When Sc2Cu2In [P4_2/mnm] is calculated with DFT (r2SCAN), the interband ε2 (3 eV) is 9.7 and the interband ε2 (5 eV) is 8.2.